With r²SCAN, we obtain for a FeBaN2(010) slab in Cmce (terminated by Ba over 2 N) (remark: The ionisation energy lies outside the usual range, so it may be wrong) an out-of-plane displacement of outer barium atoms (positive away from the slab centre) of -0.10 angstrom. With r2SCAN with HSE06 band edges, we obtain for a Zn vacancy in BeZnSe2 in I-42d an emission linewidth at 300 K for electron capture by the -1 charge state of 0.36 eV.